When hexagonal Ta4GeC3 (10-11) (P63/mmc, no. 194) is calculated with r2SCAN+rVV10, the surface energy γ is 2.51 J m⁻². We ran r²SCAN on the (100) surface of Y4RuS3 (Pm-3m) and found that its surface energy γ is 0.70 J m⁻². We ran r2SCAN+rVV10 on orthorhombic NaCaMgSbO (001) (Pmmm, no. 47) and found that its surface energy γ is 0.64 J m⁻². We ran r²SCAN on triclinic Zr8O15 (111) (P1, no. 1) and found that its surface energy γ is 1.35 J m⁻². When hexagonal Hf2CPo (0001) (P63/mmc, no. 194) is calculated with r²SCAN, the surface energy γ is 0.53 J m⁻². We ran r²SCAN on the (010) surface of CaCoO3 (Pnma) and found that its surface energy γ is 1.00 J m⁻². We ran r²SCAN on the (11-20) surface of AlTi3Si3O12N (R3) and found that its surface energy γ is 1.29 J m⁻². When the (0001) surface of NaTaO2 (P63/mmc) is calculated with r²SCAN (remark: may be polar), the surface energy γ is 1.76 J m⁻². When rhombohedral Cs2NaCoPd3Te6 (0001) (R-3m, no. 166) (ISPIN = 1) is calculated with r²SCAN (remark: may be polar), the surface energy γ is 0.29 J m⁻². We ran r²SCAN on tetragonal Li2Ti3Pd2AuIn2Al (316) (I-4m2, no. 119) (remark: may be polar) and found that its surface energy γ is 1.64 J m⁻². When hexagonal CoNi3 (30-31) (P63/mmc, no. 194) is calculated with r²SCAN, the surface energy γ is 2.35 J m⁻². We ran r²SCAN on the (11-20) surface of MgNi3O7 (P63) (no spin) and found that its surface energy γ is 2.25 J m⁻². When rhombohedral LiVO3 (11-23) (R3c, no. 161) is calculated with r²SCAN (remark: may be polar), the surface energy γ is 0.76 J m⁻². We ran r²SCAN on the (11-20) surface of Ca2Mg2Cu6Zn9 (R-3m) and found that its surface energy γ is 1.16 J m⁻². We ran r²SCAN on rhombohedral Ca6La6ScGa6Al6Hf6SbO48 (10-11) (R-3, no. 148) (remark: perhaps lowered by a distortion) and found that its surface energy γ is 1.46 J m⁻². We ran r²SCAN on tetragonal Li2Ge3B12 (111) (P42/mmc, no. 131) and found that its surface energy γ is 1.47 J m⁻².